Calculations on orthorhombic ordered GeAs₀.₅P₀.₅ [Amm2] ((3+3) SL) with r²SCAN yield a mean separation ⟨d⟩ between arsenic and its 5 closest neighbors of 2.601 Å.